BeRh2O4 [Pnma], (101) surface; r2SCAN; ionization potential (IP) 4.92 eV
Sc2Se3(010) surface [Fddd]; r2SCAN+rVV10; ionization potential (IP) 5.60 eV
CsScW2O8(0001) surface [P-3m1]; r2SCAN; ionization potential (IP) 6.60 eV
AgAsO2(001) surface [C2]; r2SCAN; ionization potential (IP) 5.24 eV